DFT results

According to r2SCAN, tetragonal CsLaRh₄Ge₄ (P4/mmm, no. 123) has a crystal density of 7.34 g cm⁻³, a decomposition energy (negative if stable) of 23 meV/atom, an atomisation energy per atom of 4.90 eV atom⁻¹ and a density of states at the Fermi level of 0.48 per eV per atom.
According to r2SCAN+rVV10, tetragonal MgMo₂S₇ (P4̄2₁m, no. 113) has an average volume per atom of 28.6 Å³/atom.